{"formula": "a-Co₅₀Ta₅₀", "case": "melt-quenched, begun with parallel moments", "xc": "PBEsol", "remark": "a learned potential made the glass", "rough relative contribution of cobalt to the PDOS at the Fermi level [%]": 58, "rough relative contribution of tantalum to the PDOS at the Fermi level [%]": 42}